Computed values

- bare a-HfO2 surface, surface Hf atom (bonded to 6 O, and to O of the adsorbate; 2.0 Å below the adsorbate-free surface's top heavy atom) beside reacted acetylacetone (enol) (split into C5H7O2 (on Hf) and H (on O)), coverage 0.84 × 10¹⁴ cm⁻²: HSE06 ΔSCF on r2SCAN+rVV10 geometries (remark: its lab check passed, but had no case like this; one small patch, and a learned potential made the glass; its calibration, in a metal, may not carry over; other products may be lower; less sure for a transition metal in a compound) core-level Hf 4f7/2 binding energy (from the vacuum level of the adsorbate-free surface, calibrated to one measured line) 21.93 eV